First-principles data

SrCuSb (P63/mmc), (11-20) surface, 4.5 Å film
functional: DFT (PBEsol)
CBM depth below vacuum: 2.81 eV

Al₃Ga₂Sb₅ (Imm2), (100) surface, 4.4 Å film
functional: SCAN
CBM depth below vacuum: 3.77 eV

NbIr₂BiS₈, neutral iridium-site vacancy (site 2 of 2) in a sheet, 36-atom cell
functional: PBE0
CBM depth below vacuum: 5.11 eV

hafnium titanate (C2), (100) surface, 4.8 Å film
functional: DFT (PBE)
CBM depth below vacuum: 4.04 eV

Sc4AlN5 (Immm), (010) surface, 4.4 Å film
functional: r2SCAN meta-GGA
CBM depth below vacuum: 2.44 eV

magnesium telluride, (112̄0) surface slab, about 9 Å thick
functional: PW91
CBM depth below vacuum: 3.11 eV

Pt₄TeS₃Se₄, atomically thin sheet
functional: DFT (PBEsol)
remark: doubtful
CBM depth below vacuum: 4.45 eV

theta-alumina, (100) surface, 11.5 Å film
functional: DFT (PBEsol)
CBM depth below vacuum: 2.66 eV
experiment: Al2O3 (phase not stated): electron affinity = 1 eV

CdSb₂ (Pna2₁), (100) surface, 17.0 Å film
functional: PBE+D3(BJ)
CBM depth below vacuum: 3.43 eV

SnGeSb₂Se₂Te₃ (Cm), (010) surface, 11.8 Å film
functional: rev-vdW-DF2
CBM depth below vacuum: 4.08 eV

Pt₃SeS₅, atomically thin sheet
functional: r2SCAN meta-GGA
remark: doubtful
CBM depth below vacuum: 4.68 eV

ZnNaP (P4/nmm), (100) surface, 8.0 Å film
functional: PBE+D3(BJ)
CBM depth below vacuum: 2.89 eV

WMoSe4 (Pm), sheet, 1 layer
functional: r2SCAN+rVV10
CBM depth below vacuum: 3.77 eV

AlGa₂B₂P₅ (R3m), (112̄0) surface, 7.2 Å film
functional: r2SCAN meta-GGA
CBM depth below vacuum: 4.36 eV

herzenbergite (tin monosulfide), (010) surface, 4.0 Å film
functional: HSE06@PBE
CBM depth below vacuum: 3.67 eV
experiment: SnS (Pnma): electron affinity = 3.65 eV (single crystal, 300 K, XPS and IPES)

GeBi₂Te₄ (R3m), atomically thin sheet, 1 layer
functional: r2SCAN+rVV10
remark: doubtful
CBM depth below vacuum: 4.80 eV

AlGa₂As₃ (Imm2), (010) surface, 12.2 Å film
functional: PW91
CBM depth below vacuum: 3.98 eV

ZnCdSSe (P3m1), (112̄0) surface, 8.2 Å film
functional: DFT (PBEsol)
CBM depth below vacuum: 4.15 eV

lithium niobate (C2/c), (001) surface, 9.8 Å film
functional: DFT (PBEsol)
CBM depth below vacuum: 3.50 eV
experiment: LiNbO3 (R3c): electron affinity = 1.5 eV

gallium(II) sulfide (R3̄m), atomically thin sheet, 2 layers
functional: PBE0@PBE
CBM depth below vacuum: 3.24 eV

Al₂GaSbAs₂ (P3m1), (112̄0) surface, 6.3 Å film
functional: rev-vdW-DF2
CBM depth below vacuum: 4.99 eV

PtS2 (P-3m1), sheet, 2 layers
functional: DFT-LDA
CBM depth below vacuum: 5.02 eV

WSSe (Imm2), atomically thin sheet, 2 layers
functional: rev-vdW-DF2
CBM depth below vacuum: 3.93 eV

Al₂NP (R3m), (112̄0) surface, 3.4 Å film
functional: DFT (PBEsol)
CBM depth below vacuum: 3.26 eV

As2S3 (P21/c), sheet, 1 layer
functional: r2SCAN+rVV10
CBM depth below vacuum: 3.76 eV

4H-SnS2 (P63mc), sheet, 2 layers
functional: DFT-LDA
CBM depth below vacuum: 5.58 eV
experiment: SnS2 (P-3m1): electron affinity = 4.24 eV

GeBiSbTe₄, atomically thin sheet
functional: BLYP
remark: doubtful
CBM depth below vacuum: 3.86 eV

Sb₄SeS₅ (Cm), atomically thin sheet, 3 layers
functional: PBE0@PBE
remark: doubtful
CBM depth below vacuum: 4.50 eV

InBiSe₃, atomically thin sheet
functional: DFT (PBEsol)
remark: doubtful
CBM depth below vacuum: 4.64 eV

ZnBi2Se4, sheet
functional: DFT (PBEsol)
CBM depth below vacuum: 4.77 eV

SiSSe (P3m1), atomically thin sheet, 1 layer
functional: PBE+D3(BJ)
remark: doubtful
CBM depth below vacuum: 4.93 eV

Ge₃C (P3m1), (112̄0) surface, 3.6 Å film
functional: vdW-DF-cx
CBM depth below vacuum: 4.15 eV